First-principles data

We ran r²SCAN+rVV10//rev-vdW-DF2 on the TiSi(210) surface reaction SiCl3* → SiCl2* + Cl* (Si-terminated slab, cell edges b < c < a) (remark: not checked against measurements) and found that its reaction energy for separately adsorbed reactants and products is -0.04 eV.
When an I atom (in HI2Si; bonded to Si; one of 2 alike) of reacted SiH2I2 (split into HI2Si (on O) and H (on Si)) on dried a-SiO2 slab with a free OH coverage of 1.4 nm⁻² and strained Si exposed at the surface (θ = 0.69 nm⁻²) is calculated with r²SCAN ΔSCF on r²SCAN+rVV10 geometries (remark: not checked against measurements; one small patch, and a learned potential made the glass; the surface is metastable, as it has a lower form; other products may be lower), the chemical shift ΔEb of the iodine 3d5/2 binding energy relative to iodine bonded to silicon in SiH2I2 vapour is -0.67 eV, the I 3d5/2 initial-state shift vs. Si-bound I in SiH2I2(g) is -0.01 eV and the electronic relaxation part of the iodine 3d5/2 XPS shift, referenced to I attached to Si in SiH2I2 vapour is -0.66 eV.
When the reaction Ru(dmbd)(CO)3* + O* → Ru(dmbd)(CO)2* + CO2* on Ru(0001) (dmbd: 2,3-dimethylbutadiene) is calculated with r²SCAN+rVV10//rev-vdW-DF2 (remark: this method puts whole depositions too far uphill; a ligand is bound by another atom than usual), the reaction energy for separately adsorbed reactants and products is 1.01 eV.
We ran PBEsol on r²SCAN+rVV10 geometries on a free-standing (110) slab of tetragonal (P42/nmc) HfO2 with 6 cation layers (orientation given for a 3.6 × 3.6 × 5.2 Å bulk cell, each surface carrying 4 adsorbed H2O per 26 Å²) (remark: not checked against measurements) and found that its E − E_ref (ref.: bulk monoclinic P21/c with isolated H2O at 0 K) is -194.0 meV per cation and its parent-crystal ΔE vs. bulk monoclinic (P21/c) is 134.8 meV per cation.